Calculated properties

Task: estimate the HSE06 result for CsFeH6K2 in I4/mmm.
Answer: calculated minimum vertical gap between the valence and conduction bands 3.08 eV

Task: estimate the HSE06 result for NaInCl3 in R3.
Answer: calculated minimum vertical gap between the valence and conduction bands 3.57 eV and calculated E_g (with SOC) 3.43 eV

Task: estimate the HSE06 result for Co(H2PO2)Cl·H2O in Pbca.
Answer: calculated minimum vertical gap between the valence and conduction bands 4.82 eV

Task: estimate the r2SCAN result for GeKNaO3 in Pna21.
Answer: calculated minimum vertical gap between the valence and conduction bands 3.93 eV

Q: What does HSE06 give for Bi2CoO7S in Pbcm?
A: The calculated minimum vertical gap between the valence and conduction bands is 3.92 eV and the calculated E_g (with SOC) is 3.51 eV.

Task: estimate the HSE06 result for C2O4Rb2 in P21/c.
Answer: calculated minimum vertical gap between the valence and conduction bands 6.10 eV and calculated E_g (with SOC) 6.04 eV

Task: estimate the r2SCAN result for F5YZn in C2/c.
Answer: calculated minimum vertical gap between the valence and conduction bands 5.92 eV

Task: estimate the r²SCAN+U result for CuFeLa2O6 in P21/c.
Answer: calculated minimum vertical gap between the valence and conduction bands 0.97 eV